compound  space group  method  remark  formation energy from the elements [eV/atom]  experiment
TiNbC₂  R-3m  revPBE  doubtful: it includes the strain energy of another functional's geometry  -0.8  -
rubidium tribromide  I4/mmm  PBE  -  -0.8  RbBr3 (Pnma): formation enthalpy = -100 kcal/mol (298 K)